DFT results

| Compound | Theory | Remark | Result |
|---|---|---|---|
| film of GaP (110) on SrH2 (100) | r2SCAN+rVV10 with HSE06 band edges | - | valence band offset ΔEv (positive if lower in the substrate) 1.75 eV; conduction band offset ΔEc (positive if lower in the substrate) -0.245 eV |
| P4/nmm LiOH(001) on I-42d CuBS2(101) | r2SCAN+rVV10 with HSE06 band edges | - | valence band offset ΔEv (positive if lower in the substrate) -2.11 eV; conduction band offset ΔEc (positive if lower in the substrate) 1.34 eV |
| monoclinic HfO2 (10-1) grown on TiS3 (001) | r2SCAN+rVV10 | - | ideal work of separation (W_sep) 0.532 J/m²; shortest nearest-neighbour distance across the interface 2.89 Å; interface dipole (ID) 0.789 eV |
| Fm-3m Al(100) on Fm-3m BaS(100) | r2SCAN+rVV10 with HSE06 band edges | this method failed a lab check: a barrier's change between two metals on one substrate | n-type barrier height 0.483 eV; p-type barrier height 2.58 eV |
| film of LaOCl (001) on Sb2Se3 (101) | r2SCAN+rVV10 with HSE06 band edges | - | valence band offset ΔEv (positive if lower in the substrate) -1.74 eV; conduction band offset ΔEc (positive if lower in the substrate) 2.53 eV |
| Pm-3m ScAl3(111) on Fm-3m MgO(100), fit 2 | r2SCAN+rVV10 | this method failed a lab check: work of separation | ideal work of separation (W_sep) 0.713 J/m² |
| W (110) on a TaC (001) substrate | r2SCAN+rVV10 | - | separation work 3.99 J/m²; work of adhesion (capped at twice the metal surface energy) 3.99 J/m²; wetting angle 88.9 deg; equilibrium interfacial distance d0 1.51 Å |
| PdCu3 (111) grown on B6O (10-11) | r2SCAN+rVV10 | - | shortest nearest-neighbour distance across the interface 1.97 Å; interface dipole (ID) -0.851 eV |